First-principles data

* Pt3SnS8 (#12): r2SCAN+D3(BJ) S-site bond length averaged over the 3 nearest neighbours 2.431 angstrom
* In2S2BrI (#8): HSE06+D3 S-site bond length averaged over the 3 nearest neighbours 2.529 angstrom
* BiLaCs2S4 (#10): r²SCAN S-site bond length averaged over the 3 nearest neighbours 2.897 angstrom